* Pd_3 cluster on β-Si3N4(10-10) with 4.5 NH2 and 4.5 NH groups per nm², lowest form found, unreacted with the surface: r2SCAN+rVV10 (remark: this method missed its lab check; the flat form isn't level) cluster binding energy per atom with respect to atoms in vacuum (> 0 if bound) 2.40 eV